Simulation summary

At the PET-MAD-S 1.6 (machine-learned potential) level, PdSn4 (space group Ccce) (+3% strain along [100], no Poisson relaxation) shows an E_strained − E_unstrained of 5.430 meV atom⁻¹ and a uniaxial tensile stress (negative in compression) of 2.340 GPa. At the PET-OMat-S (machine-learned potential) level, NbCr6Mo (space group P4/mmm) (strained +1.12% in shear between [100] and [001]) shows an E_strained − E_unstrained of 0.405 meV atom⁻¹ and a shearing stress of 0.876 GPa. According to Vashishta (force field), SiC (space group P3m1) (-1% [1-100] uniaxial strain) has an E_strained − E_unstrained of 1.092 meV atom⁻¹ and a uniaxial tensile stress (negative in compression) of -3.371 GPa. At the DFT-PBEsol level, β-Li3PO4 (space group Pmn21) (-3% strain along [100], no Poisson relaxation) shows an E_strained − E_unstrained of 4.367 meV atom⁻¹ and a uniaxial tensile stress (negative in compression) of -4.243 GPa.